Simulation summary

Calculations on ordered Zr1.5Ti1.5CN2 (Cm) with PET-MAD-S 1.6 (machine-learned potential) yield an energy of formation of -1.67 eV per atom.
With SevenNet-l3i5 (machine-learned potential), we obtain for Hf2SrSnO6 (Amm2) an energy of formation of -2.94 eV per atom.
Calculations on W2Re2SSe7 (P3m1) with PET-MAD-S 1.6 (machine-learned potential) (remark: doubtful: it includes the strain energy of another functional's geometry) yield an energy of formation of -0.41 eV per atom.
Calculations on Au3Ag3Sn2 (P-6m2) with DFT (LDA) (remark: doubtful: it includes the strain energy of another functional's geometry) yield an energy of formation of -0.05 eV per atom.
With DFT-PBEsol, we obtain for WNbSe4 (Cmmm) an energy of formation of -0.39 eV per atom.
With SCAN, we obtain for Mg10GaBi (C2) (remark: doubtful: it includes the strain energy of another functional's geometry) an energy of formation of -0.06 eV per atom.
Calculations on PbSi3C2Ge2 (Cmm2) with DFT-r2SCAN yield an energy of formation of 0.45 eV per atom.
With DFT-PBEsol, we obtain for RuMo3CN3 (P3m1) an energy of formation of -0.22 eV per atom.
Calculations on ordered Sn0.5Ge0.5S (Cc) with DFT-PBEsol (remark: doubtful: it includes the strain energy of another functional's geometry) yield an energy of formation of -0.40 eV per atom.
Calculations on ZrSnVSe6 (P3m1) with DFT-PBE (remark: doubtful: it includes the strain energy of another functional's geometry) yield an energy of formation of -0.72 eV per atom.
With PET-MAD-S 1.6 (machine-learned potential), we obtain for ordered Ti0.5Hf0.5Se2 (Imma) an energy of formation of -1.40 eV per atom.
With PBE+U, we obtain for Cs2Co3ZrF12 (R-3m) an energy of formation of -3.03 eV per atom.